{"compound": "Mg4SiGe", "space_group": "P4/mmm, tetragonal", "method": "revTPSS", "energy relative to the composition-weighted average of Mg2Ge and Mg2Si in their Fm-3m forms [meV/atom]": -0.044}